Calculations on Ru on Al's site in alpha-Al2O3 (space group R-3c) (charge -2, spin 1/2, about C1 symmetry) with r2SCAN on HSE06 geometries (remark: this charge is never the stable one) yield a net spin on all the Al atoms of 0.01 electrons, a net spin on all the O atoms of 0.19 electrons and a net spin on all the Ru atoms of 0.80 electrons.